Calculated properties

tetragonal SrRuO₃ (space group I4/mcm) by DFT (PBE) -> cell parameter a 5.554 Å, c lattice constant 8.031 Å, volumetric mass density 6.346 g/cm3, average nearest-neighbor distance ⟨dNN⟩ 2.113 Å, shortest Sr–neighbor distance in the first coordination shell 2.569 Å, d_max from Sr to its first coordination shell 3.072 Å; vs observed: SrRuO3 (orthorhombic perovskite, Pnma): density = 6518 kg/m³
CsVBr3 (space group P63/mmc), -3% biaxial strain in the (0001) plane by DFT (PBEsol) -> cell parameter a 7.236 Å, c lattice constant 6.462 Å, volumetric mass density 4.801 g/cm3, average nearest-neighbor distance ⟨dNN⟩ 2.802 Å, shortest V–neighbor distance in the first coordination shell 2.598 Å, d_max from V to its first coordination shell 2.598 Å; vs observed: unstrained CsVBr3 (CsNiCl3 type, P63/mmc): a = 7.56, c = 6.32 Å
CuCrO₂ (space group C2/m), uniaxial strain ∥ [001]: +0.8% by DFT (PBEsol) -> cell parameter a 4.921 Å, b-axis length 2.952 Å, c lattice constant 6.005 Å, volumetric mass density 5.834 g/cm3, average nearest-neighbor distance ⟨dNN⟩ 1.877 Å, shortest O–neighbor distance in the first coordination shell 1.845 Å
Si3GeSn2 (space group Imm2) by DFT (PBEsol) -> cell parameter a 4.115 Å, b-axis length 4.130 Å, c lattice constant 17.57 Å, volumetric mass density 4.385 g/cm3, average nearest-neighbor distance ⟨dNN⟩ 2.496 Å
Mn₂Ag₄GaSn (space group R3̄m) by DFT (PBE) -> cell parameter a 4.640 Å, c lattice constant 22.79 Å, volumetric mass density 8.553 g/cm3, average nearest-neighbor distance ⟨dNN⟩ 2.764 Å
Ga₂AlNSb₂ (space group I4̄m2), +1% equibiaxial strain in (110) by DFT (PBE) -> cell parameter a 3.975 Å, c lattice constant 17.56 Å, volumetric mass density 5.076 g/cm3, average nearest-neighbor distance ⟨dNN⟩ 2.403 Å, shortest Sb–neighbor distance in the first coordination shell 2.624 Å, d_max from Sb to its first coordination shell 2.667 Å
AuCuSn₈ (space group C222), uniaxial strain ∥ [100]: -2% by DFT (PBEsol) -> cell parameter a 6.308 Å
SnHfSiO6 (space group P2), at 3 GPa by DFT (PBEsol) -> cell parameter a 5.452 Å, b-axis length 6.291 Å, c lattice constant 5.667 Å, volumetric mass density 4.056 g/cm3, average nearest-neighbor distance ⟨dNN⟩ 1.750 Å, shortest Sn–neighbor distance in the first coordination shell 1.918 Å